Simulation summary

We ran HISS on the HfCu<sub>2</sub>S<sub>3</sub> (010) surface (P2<sub>1</sub>/m) (3.6 Å thick film) and found that its computed smallest direct gap is 2.570 eV. When Sb<sub>Ge</sub> in Sc<sub>2</sub>MgGeO<sub>6</sub> (R3) (x_Sb = 14.3%) is calculated with r²SCAN, the net spin moment of the cell is 1 μB and the largest spin moment on one atom is 0.197 μB. We ran r²SCAN on a neutral Sb vacancy in In5As3Sb2 (C2/m) (30-atom cell) and found that its mean outward shift of the defect site's first shell of neighbours is 0.112 Å and its largest shift of a host atom is 0.222 Å. When V<sub>Pd</sub><sup>×</sup> (site 3 of 4) in Pd<sub>9</sub>MoMg<sub>2</sub> (P4/mmm) (supercell of 48 atoms) is calculated with PBEsol, the density of states within about 0.4 eV of the Fermi level is 0.765 states/eV per atom. We ran r2SCAN+D3(BJ) on gallium tantalate (Pbcn) and found that its mean electron effective mass is 0.82 m_e. We ran HSE03 on W<sub>6</sub>Ta (I4/mmm) and found that its computed band gap is 0.00 eV. When Fe substituting for Ni in CoPt4Ni4 (I4/mmm) (1 in 12) is calculated with OFR2 (remark: doubtful: it includes the strain energy of another functional's geometry), the substitution energy is -0.53 eV. When Al<sub>V</sub> in nickel orthovanadate (Cmce) (1 out of 4) is calculated with PBEsol, the net spin moment of the cell is 10 μB and the largest spin moment on one atom is 1.450 μB. When the (0001) surface of Zr3N2 (R-3c) (10.4 Å film) is calculated with LDA (remark: doubtful: it includes the strain energy of another functional's geometry), the surface energy is 2.75 J/m2. When Zr<sub>Nb</sub> (next to 3 C and 3 N) in Nb<sub>2</sub>TaCN<sub>2</sub> (P-6m2) (1 out of 16) is calculated with r²SCAN, the substitution energy is -0.58 eV. When the (010) surface of Ti3MoC4 (C2/m) (7.6 Å film) is calculated with PBEsol, the work function is 3.98 eV. We ran OFR2 on Pt substituting for Li in LiIrPb2O6 (R3) (1 in 4) and found that its density of states within about 0.4 eV of the Fermi level is 0.425 states/eV per atom. We ran HSE06 on La4Bi2AsN2 (C2/m) and found that its computed band gap is 0.00 eV. When the W<sub>5</sub>Ta<sub>4</sub>Ti (110) surface (P4/mmm) (4.5 Å thick film) is calculated with r2SCAN+SOC (remark: doubtful: it includes the strain energy of another functional's geometry), the surface energy is 3.01 J/m2. When CmO (Fm-3m) is calculated with r²SCAN (remark: not the ground state), the largest spin moment on one atom is 6.313 μB. When PdCuSn (P4/nmm) is calculated with PET-OMat-S (machine-learned potential), the volume is 17.2 Å³/atom. When Ag<sub>3</sub>PTe<sub>2</sub>S<sub>2</sub> (Pc) is calculated with PBEsol+D3, the hole mass (harmonic mean over directions) is 0.721 m_e. We ran r2SCAN+D4 on V<sub>Au</sub><sup>×</sup> in AuSr<sub>2</sub> (I4/mcm) (supercell of 24 atoms) and found that its density of states within about 0.4 eV of the Fermi level is 0.768 states/eV per atom. When HgBe<sub>3</sub>Te<sub>3</sub>S (R3m) is calculated with HSE06, the bulk modulus is 60 GPa. When V<sub>Pd</sub><sup>×</sup> in Pd<sub>2</sub>TiSc (P4/mmm) (supercell of 32 atoms) is calculated with LDA, the density of states within about 0.4 eV of the Fermi level is 1.196 states/eV per atom. When Ir<sub>S</sub> (site 2 of 3) in titanium trisulfide (P2<sub>1</sub>/m) (1 out of 24) is calculated with r2SCAN+D3(BJ)-ATM, the net spin moment of the cell is 0.999 μB and the largest spin moment on one atom is 0.565 μB. When W<sub>Al</sub><sup>×</sup> (site 3 of 3) in Al<sub>5</sub>Ru<sub>6</sub>W (Cmmm) (supercell of 36 atoms) is calculated with HSE06, the density of states within about 0.4 eV of the Fermi level is 0.258 states/eV per atom. When the Zn<sub>3</sub>Zr<sub>2</sub> (100) surface (Fdd2) (9.3 Å thick film) is calculated with HSE06, the computed band gap is 0.00 eV. We ran HSE06 on the CoNbGe (010) surface (Pnma) (3.7 Å thick film) and found that its computed band gap is 0.00 eV. When Pt<sub>W</sub> in tungsten monoboride (C2/c) (1 out of 14) is calculated with HSE06, the substitution energy is 1.82 eV. We ran PBEsol on In<sub>6</sub>Ti<sub>5</sub> (Immm) and found that its density of states within about 0.4 eV of the Fermi level is 0.868 states/eV per atom, its shear modulus (Hill average) is 40.33 GPa, its Young's modulus (Hill average) is 106.2 GPa, its Poisson's ratio (Hill average) is 0.317, its longitudinal speed of sound in a polycrystal is 4.559 km/s and its transverse speed of sound in a polycrystal is 2.360 km/s. We ran PBEsol on Cu<sub>Co</sub> in HfCoF<sub>6</sub> (Fm-3m) (1 out of 4) (remark: doubtful) and found that its substitution energy is 0.41 eV. When a film, in (100) orientation, of PdBaGe<sub>3</sub> (thickness: approx. 9 Å) is calculated with HSE06 (remark: doubtful), the density of states within about 0.2 eV of the Fermi level is 0.314 states/eV per atom. We ran HSE06 on Nb substituting for V in VP2O7 (C2/c) (1 in 4) and found that its computed gap between filled and empty levels is 1.075 eV, its net spin moment of the cell is 4 μB and its largest spin moment on one atom is 0.827 μB. When the Mo<sub>6</sub>Ta (11-20) surface (R-3) (11.8 Å thick film) is calculated with WC, the density of states within about 0.2 eV of the Fermi level is 0.813 states/eV per atom. We ran PET-OMat-S+D3(BJ) (machine-learned potential) on Re substituting for Se (site 1 of 3) in HfSe3 (P21/m) (1 in 24) and found that its substitution energy is 2.15 eV. When the (001) surface of Ti2IrRh (Cmcm) (8.5 Å film) is calculated with r2SCAN+D3(BJ)-ATM, the work function is 4.47 eV.